First-principles data

At the transition-state theory on HSE06-D3(BJ)//r2SCAN+rVV10 level, the reaction OH* + EtOH → OEt* + H2O (EtOH = ethanol) on amorphous HfO2 with 6.7 OH per nm² (1.19 nm² cell, gas at 10 Pa) (remark: r2SCAN+rVV10 missed its lab check on sticking probabilities; one patch of a glass that a learned potential made) shows an Arrhenius parameter E_a for the rate constant from the adsorbed state at 250 °C of 0.47 eV, a decadic logarithm of the rate coefficient in s⁻¹ for reaction out of the adsorbed state at 250 °C of 8.4, a log10 of the reverse rate constant in s⁻¹ at 250 °C of 9.9 and a log10 of the reaction probability at 250 °C of -0.1.
According to transition-state theory on r2SCAN+rVV10, the reaction C6H6 → C6H5* + H* (by C-H scission, on the surface's metal atoms) on bare TiN(100) (1.16 nm² cell, gas at 10 Pa) (remark: this method missed its lab check on sticking probabilities; its electronic state is in doubt) has an Arrhenius parameter E_a for the rate constant from the adsorbed state at 250 °C of 1.71 eV, a log10 A (s⁻¹), reaction from the adsorbed state, 250 °C of 13.0, a decadic logarithm of the rate coefficient in s⁻¹ for reaction out of the adsorbed state at 250 °C of -3.4, a log10 of the reverse rate constant in s⁻¹ at 250 °C of 5.8 and a log10 of the reaction probability at 250 °C of -12.1.
According to transition-state theory on rev-vdW-DF2//r2SCAN+rVV10, the reaction [C4H9S]* + RuCp2 → C5H5* + [C4H9S]Ru(C5H5) (RuCp2 = bis(cyclopentadienyl)ruthenium) at a full inhibitor layer of butanethiol (bound by BuSH → C4H9S* + ½ H2; 5.7 per nm²) on clean Ru(0001) (1.57 nm² cell, gas at 10 Pa) (remark: not checked against measurements; a higher saddle may lie on the way; an inhibitor lifts off the surface, over an unknown barrier; from a constrained structure, not a true saddle; includes a rearrangement of the surface; the top may be a constrained point on the way into the layer; with estimated vibrations) has an Arrhenius parameter E_a for the rate constant from the adsorbed state at 250 °C of 4.29 eV, a decadic logarithm of the rate coefficient in s⁻¹ for reaction out of the adsorbed state at 250 °C of -29.3 and a log10 of the reaction probability at 250 °C of -41.6.
At the transition-state theory on optB88-vdW//r2SCAN+rVV10 level, the reaction OH* + Si(nBu)(OH)3 → C4H11O3Si* + H2O (Si(nBu)(OH)3 = butyltrihydroxysilane) on amorphous Al2O3 with 7.2 OH per nm² (1.11 nm² cell, gas at 10 Pa) (remark: r2SCAN+rVV10 missed its lab check on sticking probabilities; one patch of a glass that a learned potential made; the slab has a lower form; with estimated vibrations) shows an Arrhenius parameter E_a for the rate constant from the adsorbed state at 250 °C of 0.67 eV, a decadic logarithm of the rate coefficient in s⁻¹ for reaction out of the adsorbed state at 250 °C of 7.3 and a log10 of the reaction probability at 250 °C of -0.2.